compound; space group; theory; remark; mean distance from the Cr site to its 12 nearest neighbours [Å]
CrCoFe6Pt2Ni6; Cm; DFT-PBEsol; doubtful; 2.528